Computed values

Fe3PtNi4 (Pmmm), neutral Pt vacancy, 32-atom cell by DFT (r2SCAN) → density of states within about 0.4 eV of the Fermi level 0.692 states/eV per atom, spin polarisation near the Fermi level -57.20 %, net spin moment of the cell 48.29 μB, largest spin moment on one atom 3.242 μB
cubic tantalum dihydride (111) (Fm-3m), 20.8 Å thin film by r2SCAN+SOC → density of states within about 0.2 eV of the Fermi level 0.329 states/eV per atom
trigonal aluminum (P31m), substitutional Hg atom (site 1 of 4), on 1 of 54 sublattice sites by DFT (LDA) (remark: doubtful: it includes the strain energy of another functional's geometry) → substitution energy 0.27 eV
rhombohedral AgF6V (R-3), neutral vanadium monovacancy, calculated in a cell of 32 atoms by DFT-PBEsol → calculated widest gap near the Fermi level 0.299 eV, calculated gap between filled and empty levels 0.000 eV
monoclinic Ga4Pt2Y3 (C2/m) by PET-OMat-S (machine-learned potential) → energy of formation -0.95 eV/atom
monoclinic CrITe2 (C2/m), 2D form, 2 monolayers by r2SCAN+D3(BJ) → ionization energy 5.35 eV
rhombohedral Pt2RhSc4Zn (10-10) (R-3m), 6.6 Å thin film by HSE12s → density of states within about 0.2 eV of the Fermi level 0.541 states/eV per atom
monoclinic Bi2LiO6Ru (P21/c), neutral antisite Bi on the Li sublattice, 40-atom supercell, referenced to the pure elements by vdW-DF2 (remark: not the ground state; doubtful: it includes the strain energy of another functional's geometry) → defect formation energy 5.29 eV
tetragonal HgSe2Zn (P-4m2), substitutional Br impurity at the Se site, on 1 of 16 sublattice sites by SevenNet-l3i5 (machine-learned potential) → substitution energy -0.28 eV
rhombohedral In2N3Ti5 (R-3m) by DFT (r2SCAN) → lattice constant a 3.060 Å, lattice constant c 49.30 Å
rhombohedral BiC2Sc4 (R-3m) by DFT (r2SCAN) → density of states within about 0.4 eV of the Fermi level 0.560 states/eV per atom
tetragonal PV3 (100) (I-4), 11.6 Å thin film by DFT-PBEsol → work function 3.68 eV